Formula & Symmetry & Theory & Bulk modulus [GPa] \\
\hline
Pt$_{3}$AcLi$_{2}$ & P6/mmm, #191 & r²SCAN & 111 \\
La$_{5}$BaSb$_{6}$ & C2/m, #12 & r²SCAN & 50 \\
Ta$_{2}$CSe & R$\bar{3}$m, #166 & r²SCAN & 77 \\
RuTi$_{2}$O$_{6}$ & Cmmm, #65 & r²SCAN & 229 \\